Simulation summary

We ran r2SCAN on BaPtIn3 in P4/nmm and found that its computed band gap with SOC is 0.00 eV.